Simulation summary

tetragonal Mg$_2$RbCsAs$_2$ (P4mm) (using the CsRbMg$_2$P$_2$ cell parameters) was studied in HSE, where its calculated smallest direct gap equals 2.150 eV. LaCu2InO4 (P-3m1) was studied in OFR2, where its calculated smallest direct gap equals 0.675 eV. Within PBE0@PBE, rhombohedral TaNaN$_2$ (R$\bar{3}$m) is found to have a calculated smallest direct gap of 3.735 eV. Within DD-PBE0, cubic potassium hexafluoroantimonate(V) (Fm$\bar{3}$m) is found to have a calculated smallest direct gap of 13.28 eV. monoclinic NbYS$_4$ (C2/c) was studied in DD-RSH-CAM, where its calculated smallest direct gap equals 1.184 eV. Within HSE, rhombohedral Sn$_2$Pb$_3$Se$_4$Te (R3m) (remark: doubtful: the cell's symmetry or starting geometry may have kept it from a lower structure) is found to have a calculated smallest direct gap of 0.480 eV. BaSrPb2O6 (Imm2) was studied in GGA-PBEsol, where its calculated smallest direct gap equals 0.406 eV. rhombohedral Al$_2$Ga$_3$AsSb$_4$ (R3m) ([0001] axis strained by -2.4%, remaining dimensions unchanged) was studied in HSE, where its calculated smallest direct gap equals 0.244 eV, its energy relative to the unstrained cell equals 6.081 meV/atom and its uniaxial stress, positive in tension equals -2.948 GPa. Within GGA-PBEsol, cubic Sr$_3$PBr$_3$ (Pm$\bar{3}$m) (using the Ca$_3$PBr$_3$ cell parameters) is found to have a calculated smallest direct gap of 0.876 eV. tetragonal RbKH$_2$F$_4$ (I422) (under an applied pressure of 8 GPa) was studied in HSE, where its calculated smallest direct gap equals 9.857 eV. Within HSE, trigonal GaNaSe$_2$ (P$\bar{3}$m1) (using the NaAlSe$_2$ cell parameters) is found to have a calculated smallest direct gap of 2.130 eV. Experiment gives BeTe (zinc blende, F-43m) a smallest direct gap of 4.1 eV (300 K, optical reflection). Within B1WC, trigonal beryllium telluride (P$\bar{3}$m1) is found to have a calculated smallest direct gap of 3.595 eV.